* B1 scandium monophosphide: r2SCAN+rVV10 modulus of elasticity in shear 71 GPa, Young's modulus 174 GPa
* Ti2CrMn2C2 (I4/mmm): GGA-PBEsol modulus of elasticity in shear 129 GPa, Young's modulus 317 GPa
* Si4C3NF (Pnma): r²SCAN modulus of elasticity in shear 53 GPa, Young's modulus 130 GPa
* WTc2O6 (P42/mnm), no spin: r2SCAN+U modulus of elasticity in shear 137 GPa, Young's modulus 357 GPa
* Mg3SnO (Pm-3m): r2SCAN+rVV10 modulus of elasticity in shear 56 GPa, Young's modulus 136 GPa
* NaLi4Sc6Cr3O6(CO3)10 (P-1): r²SCAN modulus of elasticity in shear 39 GPa, Young's modulus 98 GPa
* Mn6Cu3Ga (P4mm): r²SCAN modulus of elasticity in shear 52 GPa, Young's modulus 132 GPa
* NiPdCu2 (P4/mmm): r²SCAN modulus of elasticity in shear 58 GPa, Young's modulus 157 GPa